When dissociation of adsorbed SiH2Cl2 into adsorbed SiHCl2 and adsorbed H on Ni-terminated δ-Ni2Si(100), axes ordered b < a < c, at a CO precoverage of 5.7 nm⁻² (periodic surface cell of 1.05 square nanometres) is calculated with RPBE//rev-vdW-DF2 (remark: the layer rearranges into a higher form than its reference, and a lower one may exist), the reverse barrier height, Eb,rev, from products at infinite separation on the surface is 0.04 eV, the transition-state energy relative to the gas-phase reactant is -0.04 eV and the difference in gas-referenced transition-state energy between the covered and clean surfaces (covered − clean) is 0.89 eV.

We ran optB88-vdW//rev-vdW-DF2 on the reaction N2O* → NO* + N* on Ir(111) precovered with 7.8 CO per nm² (1.03 nm² cell) (remark: the same calculation in rev-vdW-DF2 missed its lab check on clean surfaces' barriers; the barrier may be too high, as the path starts above the reactants' lowest state; the layer rearranges into a higher form than its reference, and a lower one may exist) and found that its reverse barrier height, Eb,rev, from products at infinite separation on the surface is 1.44 eV, its transition-state energy relative to the gas-phase reactant is 0.40 eV and its difference in gas-referenced transition-state energy between the covered and clean surfaces (covered − clean) is 0.62 eV.

We ran rev-vdW-DF2 on the reaction Si3H8* → SiH3SiH2* + SiH3* on Ru/Si-terminated CsCl-type RuSi(110) precovered with 7.2 Cl per nm² (periodic surface cell of 0.97 square nanometres) (remark: this method missed its lab check on clean surfaces' barriers; the surface itself rearranges; an adsorbate has partly split; the layer rearranges into a higher form than its reference, and a lower one may exist; only an estimate, as no saddle converged) and found that its reverse barrier height, Eb,rev, from products at infinite separation on the surface is 0.69 eV.

When the elementary step SiH3CH3* → SiH2CH3* + H* on CoSi(100) (Co/Si termination, Cl precoverage 8.5 nm⁻²) (periodic surface cell of 1.17 square nanometres) is calculated with r²SCAN+rVV10//rev-vdW-DF2 (remark: the same calculation in rev-vdW-DF2 missed its lab check on clean surfaces' barriers; the surface itself rearranges; the layer rearranges into a higher form than its reference, and a lower one may exist; the energy of spin polarization is rev-vdW-DF2's; the slab's lower magnetic state isn't used), the reverse barrier height, Eb,rev, from products at infinite separation on the surface is 0.84 eV.